r²SCAN+rVV10 gives an unsupported (100) thin film of polar orthorhombic HfO2 (space group Pmn21) with a thickness of 12 metal-atom layers (indexed on a 3.4 × 5.1 × 3.8 Å cell, bare) (remark: not checked against measurements; the k-mesh can miss a band edge) an average ionization potential of the two surfaces of 5.63 eV, a mean electron affinity of the two faces of 1.98 eV and a theoretical bandgap energy (counting any surface states) of 3.66 eV.

HSE06 on r²SCAN+rVV10 geometries gives a t-ZrO2 (101) slab in vacuum (P42/nmc, 3 cation layers) (indexed on a 3.6 × 3.6 × 5.2 Å cell, bare) (remark: this method missed its lab check; the k-mesh can miss a band edge) an ionization energy from the bulk VBM averaged over both surfaces of 8.28 eV.

one-shot HSE06 on r²SCAN+rVV10 orbitals and geometries gives a free-standing (111) film of 5 cation layers cut from monoclinic (P21/c) Hf0.5Zr0.5O2 (Hf and Zr in alternate planes, with 1 × (O added as a peroxide) on each face per 49 Å² cell) (remark: this method missed its lab check; the k-mesh can miss a band edge) a bulk-referenced IP of the surface with the higher vacuum energy of 8.29 eV and a depth of the bulk valence band maximum below the lower of the two surface vacuum levels of 8.21 eV.

HSE06 on r²SCAN+rVV10 geometries predicts that a substrate-free film with 6 layers of cations cut parallel to (001) from a theta-phase Al2O3 crystal (C2/m) (indexed on a 11.8 × 2.9 × 5.6 Å cell, bare) (remark: this method missed its lab check; it may have no barrier to the lower form; only metastable; the k-mesh can miss a band edge) has an ionization energy from the bulk VBM averaged over both surfaces of 8.95 eV.